First-principles data

Formula  Space group  System  Method  Remark  Lowest principal elastic dipole moment at charge +2 and E_F = E_v (positive sign: defect expands the lattice) [eV]  Middle eigenvalue of the elastic dipole tensor, charge state +2, E_F at the valence band maximum (positive for lattice expansion) [eV]  Highest principal component of the elastic dipole tensor, P_max (charge state +2, Fermi level at the valence band maximum, positive for expansion of the host) [eV]
wurtzite AlN  P63mc  complex formed by a N vacancy defect and a Mg atom occupying an Al lattice site, in its lowest form at each charge  hybrid DFT (HSE06)  not checked against measurements  8.9  11.5  22.6
4H-SiC  -  Fe interstitial defect, in the lowest form on its migration path  hybrid DFT (HSE06)  a rival form or path lies close; the supercell may bias an open shell's anisotropy; not checked against measurements  -1.8  11.8  11.8